Calculated properties

| crystal | case | theory | remark | activation barrier (from the adsorbed state) [eV] | transition-state energy (relative to the separated reactants) [eV] | reverse barrier (from the adsorbed products) [eV] | overall barrier (largest rise from any state to a later one, desorption included) [eV] |
|---|---|---|---|---|---|---|---|
| α-cristobalite SiO2(101) with 4.9 single silanols per nm² | reaction O-AsCl2* + H2O → O-AsCl(OH)* + HCl (co-reactant's ligand exchange; following O-H* + AsCl3 → O-AsCl2* + HCl; the grafted As is bonded to one O of the surface), 1.63 nm² cell | rev-vdW-DF2//r²SCAN+rVV10 | r2SCAN+rVV10 missed its lab check on barriers; a higher saddle may lie on the way | 0.97 | 0.22 | 0.28 | 1.03 |